Calculated properties

Pt4AgTiCu4 (Pmmm), -4.5% biaxial strain in the (100) plane
functional: HSE06
DOS within ~0.2 eV of EF: 0.289 states/eV per atom
E(ε) − E(0): 34.95 meV atom⁻¹
average in-plane stress (tensile positive): -8.750 GPa

Y2Co2CSi2 (C2/m), at 1.5 GPa
functional: PBEsol
DOS within ~0.2 eV of EF: 0.610 states/eV per atom